InGa2TeSSe (Cm) by rev-vdW-DF2 (remark: doubtful: it includes the strain energy of another functional's geometry) → E_mix (ref. InGa2Te2Se and InGa2S2Se, both Cm) 11.31 meV per atom